Calculated properties

Within PBEsol, the (010) facet of sodium metathioborate (NaBS2) (P21/c) (8.2-Å-thick slab) is found to have an IP of 5.1 eV.
Within PBEsol, the ordered K0.5Na0.5LiTe(110) surface (Pmma) (4.6-Å-thick slab) is found to have an IP of 4.0 eV.